Calculated properties

DFT (PBE) gives ordered ZnS₀.₇₅Te₀.₂₅ in Cm, monoclinic (P = 4 GPa) (remark: doubtful) an orientationally averaged effective hole mass (harmonic average) of 0.343 m_0.
DFT (PBEsol) gives ordered Sn₀.₂₅Ge₀.₁₂₅Si₀.₆₂₅ in Cmm2, orthorhombic (remark: doubtful: the gap is so narrow that the bands may be inverted) an orientationally averaged effective hole mass (harmonic average) of 0.157 m_0.